Simulation summary

Crystal	Case	Theory	Remark	Negative base-10 logarithm of the acid dissociation constant at 25 °C
the aqueous equilibrium C6H5O2⁻ ⇌ C6H4O2²⁻ + H⁺	ligand, in any protonation state: catecholate	r2SCAN-D4/SMD//B3LYP-D4 with 12 explicit outer waters	the method's mean absolute error on like measurements is 2.0 log units	10.1